Sn3S in Pmm2
functional: r2SCAN
remark: doubtful: the k-mesh, or the interpolation on it, may be too coarse
density of states within about 0.2 eV of the Fermi level: 0.336 states/eV per atom
mean Fermi velocity: 8.237 10⁵ m/s

MnRh2Pt6 in C2/m
functional: HSE06
remark: not the ground state; doubtful: it includes the strain energy of another functional's geometry
formation energy: -0.24 eV/atom

VNbO4 in Cmm2, moments aligned in the same direction
functional: r2SCAN
remark: doubtful: the cell isn't fully relaxed
volume: 11.1 Å³/atom

Pb7S3Se3Te in R3m
functional: r2SCAN
remark: doubtful
mean electron effective mass: 0.18 m_e

W2Co3Ni3 in R32, +2.25% biaxial strain parallel to (0001)
functional: WC
density of states within about 0.2 eV of the Fermi level: 0.831 states/eV per atom

Ta2MoO8 in Cmm2, applied [010]–[001] shear of +2.25%
functional: r2SCAN
remark: doubtful: the cells may differ in a second way, such as a distortion that only some of them made, so their differences needn't come from the stated change
mean electron effective mass: 2.25 m_e

V10NbW in C2/m, Immm atomic arrangement
functional: HSEsol
density of states within about 0.4 eV of the Fermi level: 1.159 states/eV per atom

SrCuO2 in Cmcm, +1.12% shear strain between [001] and [100]
functional: PET-OMAD-S (machine-learned potential)
energy relative to the unstrained cell: 0.181 meV/atom
shear stress: 0.363 GPa